Crystal & Symmetry & Functional & Remark & Result \\
\hline
HfLi₂Na₂O₄ & C2/m, No. 12 & PET-OMat-S (machine-learned potential) & - & G_Hill 50.07 GPa; Young's modulus (Voigt–Reuss–Hill average) 121.9 GPa; Poisson's ratio νH in the Hill approximation 0.218; aggregate compressional wave velocity VP 5.511 km/s; speed of sound (shear waves, polycrystal) 3.311 km/s; Debye temperature derived from elastic moduli 473.4 K \\
CdNaPSe₄ & I4̄, No. 82 & MACE-MPA-0 (machine-learned potential) & doubtful: it relaxed to a cell whose proportions differ from the given one's by over 8% & G_Hill 3.48 GPa; Young's modulus (Voigt–Reuss–Hill average) 9.81 GPa; second-order elastic constant C11 26.62 GPa; second-order elastic constant C12 11.87 GPa; second-order elastic constant C13 15.69 GPa; second-order elastic constant C33 22.15 GPa \\
Ca4Zn4Si3Ge & Imm2 & PET-OMat-S (machine-learned potential) & - & G_Hill 34.53 GPa; Young's modulus (Voigt–Reuss–Hill average) 82.33 GPa; maximum zone-centre vibrational frequency of the computational cell 312.1 cm^-1; energy relative to the composition-weighted average of CaZnSi and CaZnGe in their P63/mmc forms 0.610 meV per atom; Poisson's ratio νH in the Hill approximation 0.192; aggregate compressional wave velocity VP 4.912 km/s \\
Ba2SrNSb & P4/mmm & DFT-PBEsol & - & G_Hill 30.30 GPa; Young's modulus (Voigt–Reuss–Hill average) 73.79 GPa; second-order elastic constant C11 82.24 GPa; second-order elastic constant C12 22.43 GPa; second-order elastic constant C13 22.52 GPa; second-order elastic constant C33 92.83 GPa \\
Zn₃Mg₃S₂Te₄ & Cm, No. 8 & DFT-PBEsol & - & G_Hill 17.49 GPa; Young's modulus (Voigt–Reuss–Hill average) 46.77 GPa; Poisson's ratio νH in the Hill approximation 0.337; aggregate compressional wave velocity VP 4.055 km/s; speed of sound (shear waves, polycrystal) 2.010 km/s; Debye temperature derived from elastic moduli 224.0 K \\
La5TiIn2N2 & I4/mmm & SevenNet-0 (machine-learned potential) & - & G_Hill 23.96 GPa; Young's modulus (Voigt–Reuss–Hill average) 64.40 GPa; second-order elastic constant C11 92.26 GPa; second-order elastic constant C12 56.08 GPa; second-order elastic constant C13 50.52 GPa; second-order elastic constant C33 123.9 GPa \\
Al₆HfY & P6̄m2, No. 187 & PET-OMat-S (machine-learned potential) & - & G_Hill 44.06 GPa; Young's modulus (Voigt–Reuss–Hill average) 112.4 GPa; second-order elastic constant C11 125.9 GPa; second-order elastic constant C12 57.50 GPa; second-order elastic constant C13 62.18 GPa; second-order elastic constant C33 137.6 GPa \\
KNa2Au3BiSb & R3m & PET-OMat-S+D3(BJ) (machine-learned potential) & - & G_Hill 12.58 GPa; Young's modulus (Voigt–Reuss–Hill average) 33.32 GPa; second-order elastic constant C11 46.64 GPa; second-order elastic constant C12 28.98 GPa; second-order elastic constant C13 21.89 GPa; second-order elastic constant C33 46.91 GPa \\
ordered SrLaAgSe₀.₅S₂.₅ & Cm, No. 8 & DFT-PBEsol & - & G_Hill 24.84 GPa; Young's modulus (Voigt–Reuss–Hill average) 64.51 GPa; maximum zone-centre vibrational frequency of the computational cell 294.3 cm^-1; energy relative to the composition-weighted average of SrLaAgSe₃ and SrLaAgS₃ in their C2/m forms 11.04 meV per atom; Poisson's ratio νH in the Hill approximation 0.298; aggregate compressional wave velocity VP 4.112 km/s \\
Hg₂Ge₂N₃As & C2, No. 5 & PET-OMat-S (machine-learned potential) & - & G_Hill 29.87 GPa; Young's modulus (Voigt–Reuss–Hill average) 74.89 GPa; Poisson's ratio νH in the Hill approximation 0.253; aggregate compressional wave velocity VP 3.370 km/s; speed of sound (shear waves, polycrystal) 1.937 km/s; Debye temperature derived from elastic moduli 247.7 K \\
KTlZn2F6 & Fm-3m & PET-MAD-S 1.6 (machine-learned potential) & - & G_Hill 35.12 GPa; Young's modulus (Voigt–Reuss–Hill average) 92.10 GPa; maximum zone-centre vibrational frequency of the computational cell 506.3 cm^-1; energy relative to the composition-weighted average of KZnF₃ and TlZnF₃ in their Pm3̄m forms 2.034 meV per atom; Poisson's ratio νH in the Hill approximation 0.311; aggregate compressional wave velocity VP 4.634 km/s \\
NiAsS & Pmn2₁, No. 31 & SevenNet-l3i5 (machine-learned potential) & - & G_Hill 32.85 GPa; Young's modulus (Voigt–Reuss–Hill average) 88.50 GPa; Poisson's ratio νH in the Hill approximation 0.347; aggregate compressional wave velocity VP 4.936 km/s; speed of sound (shear waves, polycrystal) 2.389 km/s; Debye temperature derived from elastic moduli 317.7 K \\
Ga₂AlMn₆Si₃ & Immm, No. 71 & MACE-MPA-0 (machine-learned potential) & - & G_Hill 61.22 GPa; Young's modulus (Voigt–Reuss–Hill average) 158.2 GPa; maximum zone-centre vibrational frequency of the computational cell 296.0 cm^-1; Poisson's ratio νH in the Hill approximation 0.292; aggregate compressional wave velocity VP 5.721 km/s; speed of sound (shear waves, polycrystal) 3.099 km/s \\
BaRbF₃ & R3c, No. 161 & DFT-PBEsol & - & G_Hill 11.55 GPa; Young's modulus (Voigt–Reuss–Hill average) 30.86 GPa; second-order elastic constant C11 55.10 GPa; second-order elastic constant C12 31.37 GPa; second-order elastic constant C13 23.86 GPa \\
Zr₂ScMgN & P4/mmm, No. 123 & PET-MAD-S 1.6 (machine-learned potential) & - & G_Hill 65.44 GPa; Young's modulus (Voigt–Reuss–Hill average) 166.5 GPa; second-order elastic constant C11 207.8 GPa; second-order elastic constant C12 96.63 GPa; second-order elastic constant C13 83.24 GPa; second-order elastic constant C33 165.9 GPa \\
InGa₃AsBi₃ & Amm2, No. 38 & MACE-MPA-0 (machine-learned potential) & - & G_Hill 16.49 GPa; Young's modulus (Voigt–Reuss–Hill average) 43.77 GPa; Poisson's ratio νH in the Hill approximation 0.327; aggregate compressional wave velocity VP 3.103 km/s; speed of sound (shear waves, polycrystal) 1.573 km/s; Debye temperature derived from elastic moduli 165.4 K \\
Al₂Zn₄In & C2/m, No. 12 & PET-OMAD-S (machine-learned potential) & doubtful & G_Hill 18.84 GPa; Young's modulus (Voigt–Reuss–Hill average) 51.78 GPa; Poisson's ratio νH in the Hill approximation 0.374; aggregate compressional wave velocity VP 3.917 km/s; speed of sound (shear waves, polycrystal) 1.758 km/s; Debye temperature derived from elastic moduli 230.8 K \\
K3TaO8 & I-42m & DFT-PBEsol & - & G_Hill 15.85 GPa; Young's modulus (Voigt–Reuss–Hill average) 41.29 GPa; second-order elastic constant C11 85.46 GPa; second-order elastic constant C12 27.17 GPa; second-order elastic constant C13 15.79 GPa \\
Ag₂CuIr₃Sc₆ & Immm, No. 71 & PET-OMat-S (machine-learned potential) & - & G_Hill 42.75 GPa; Young's modulus (Voigt–Reuss–Hill average) 114.6 GPa; maximum zone-centre vibrational frequency of the computational cell 271.4 cm^-1; energy relative to the composition-weighted average of Sc₂IrCu and Sc₂IrAg in their Fm3̄m forms -0.106 meV per atom; Poisson's ratio νH in the Hill approximation 0.341; aggregate compressional wave velocity VP 4.501 km/s \\
InPt₂Cd & Pmm2, No. 25 & PET-OMat-S (machine-learned potential) & - & G_Hill 22.01 GPa; Young's modulus (Voigt–Reuss–Hill average) 62.65 GPa; Poisson's ratio νH in the Hill approximation 0.423; aggregate compressional wave velocity VP 3.394 km/s; speed of sound (shear waves, polycrystal) 1.240 km/s; Debye temperature derived from elastic moduli 160.3 K \\
ordered IrBiSe₀.₅S₀.₅ & P2₁, No. 4 & PET-MAD-S 1.6 (machine-learned potential) & - & G_Hill 77.41 GPa; Young's modulus (Voigt–Reuss–Hill average) 193.4 GPa; maximum zone-centre vibrational frequency of the computational cell 295.6 cm^-1; energy relative to the composition-weighted average of IrBiSe and IrBiS in their P213 forms 10.40 meV per atom; Poisson's ratio νH in the Hill approximation 0.249; aggregate compressional wave velocity VP 4.342 km/s \\
Co₈Lu₃Yb & P4̄m2, No. 115 & MACE-MPA-0 (machine-learned potential) & - & G_Hill 36.48 GPa; Young's modulus (Voigt–Reuss–Hill average) 99.72 GPa; maximum zone-centre vibrational frequency of the computational cell 244.0 cm^-1; energy relative to the composition-weighted average of YbCo₂ and LuCo₂ in their Fd3̄m forms -25.02 meV per atom; Poisson's ratio νH in the Hill approximation 0.367; aggregate compressional wave velocity VP 3.993 km/s \\
ordered Ba₀.₅Ca₀.₅Pd₂Zn₂ & Cmmm, No. 65 & MACE-MPA-0 (machine-learned potential) & - & G_Hill 16.39 GPa; Young's modulus (Voigt–Reuss–Hill average) 45.10 GPa; maximum zone-centre vibrational frequency of the computational cell 178.2 cm^-1; energy relative to the composition-weighted average of CaPd₂Zn₂ and BaPd₂Zn₂ in their I4/mmm forms 13.54 meV per atom; Poisson's ratio νH in the Hill approximation 0.376; aggregate compressional wave velocity VP 3.452 km/s \\
HgSr & Pm3̄m, No. 221 & PET-OMAD-S (machine-learned potential) & - & G_Hill 18.40 GPa; Young's modulus (Voigt–Reuss–Hill average) 46.18 GPa; second-order elastic constant C11 51.86 GPa; second-order elastic constant C12 21.16 GPa; second-order elastic constant C44 20.77 GPa; Poisson's ratio νH in the Hill approximation 0.255 \\